Computed values

| compound | space group | system | theory | remark | result | experiment |
|---|---|---|---|---|---|---|
| Cu2TiSe2Te | Imm2 | +3% biaxial strain in the (001) plane | LDA | doubtful: the gap is so narrow that the bands may be inverted | CBM effective mass 1.21 m_e | - |
| intermetallic FeCo4Pt | F-43m | - | MACE-MPA-0 (machine-learned potential) | - | lowest optical-branch frequency at the BZ center (negative for an imaginary mode) 64.03 cm-1 | - |
| Sb4SSe3Te2 | R3m | - | LDA | - | calculated smallest valence-to-conduction band gap at the same k-point 0.417 eV | - |
| SnH3BCl5NSi | P21/m | - | r2SCAN+D3(BJ) | - | average Sn-site bond length (3 nearest neighbors) 1.690 angstrom | - |
| antifluorite Mg2Sn | Fm-3m | - | MS2 | - | density of electronic states g(E) within roughly 0.2 eV on either side of the Fermi level 0.060 states/eV per atom | - |
| CoNiGe2Si2 | R3m | at 5 GPa | WC | - | density of electronic states g(E) within roughly 0.2 eV on either side of the Fermi level 0.202 states/eV per atom | - |
| intermetallic ScCoAlGa | Cmc21 | - | HSE06 | - | volume 15.4 A^3/atom | - |
| XeBr2 | I4/mmm | - | SevenNet-0+D3(BJ) (machine-learned potential) | doubtful: it relaxed to a cell whose proportions differ from the given one's by over 8%; without LO-TO splitting | ω_max(Γ) 351 cm-1 | - |
| Sc3RuIr2Ga3 | P-62m | - | LDA | doubtful | density of electronic states g(E) within roughly 0.2 eV on either side of the Fermi level 0.769 states/eV per atom | - |
| magnesium zinc cadmium sulfide Mg4Zn3CdS8 | C2 | - | HSE06 | - | calculated bandgap 3.69 eV | - |
| CaGd2Zn6 | P6/mmm | - | PBEsol | - | formation energy from the elements -0.33 eV/atom | - |
| Sr2Ag2CuO2Se2 | I4/mmm | - | HSE06 | - | calculated bandgap 0.00 eV | - |
| CuCNS | P63mc | -1.6% uniaxial strain along [1-100] | PBEsol | - | hole conductivity effective mass (directional harmonic mean) 0.762 m_e; E(ε) − E(0) 0.546 meV/atom; axial stress under uniaxial loading (tensile positive) -0.592 GPa | - |
| ordered Sr0.5Ca0.5O2 | C2 | - | PBEsol | - | bulk modulus B0 87 GPa | - |
| Mn3GeSn2 | P6/mmm | spins ferromagnetic | optB88-vdW | - | density of electronic states g(E) within roughly 0.4 eV on either side of the Fermi level 0.706 states/eV per atom; spin polarization ratio near the Fermi energy -9.98 %; largest atomic spin magnetic moment 2.376 μB | - |
| rutile MgF2 | P42/mnm | - | G0W0+BSE | - | lowest direct exciton binding energy 1.646 eV; lowest bright exciton energy 10.12 eV; index of refraction at 589 nm (excitons included) 1.382 | refractive index = 1.378 (293 K) |